## bare Mo(110), reaction [C2H5O]* + Mo(NtBu)2(NMe2)2 → NMe2* + [C2H5O]Mo(NtBu)2(NMe2) (Mo(NtBu)2(NMe2)2 = bis(tert-butylimido)bis(dimethylamido)molybdenum) at a full inhibitor layer of ethanol (bound by EtOH → C2H5O* + ½ H2; 5.9 per nm²), less one molecule per cell,, 1.54 nm² cell
r2SCAN+rVV10 results
remark: not checked against measurements; the reference layer relaxed to a lower form
final-state energy with products adsorbed, relative to reactants at infinite separation: 0.16 eV
ΔE_r for non-interacting reactants going to non-interacting products: 1.00 eV

## *NH3 → *NH2 + *H over Ru(0001)
r2SCAN+rVV10//rev-vdW-DF2 results
remark: not checked against measurements
reaction energy E_rxn, non-interacting separate adsorbates: -0.24 eV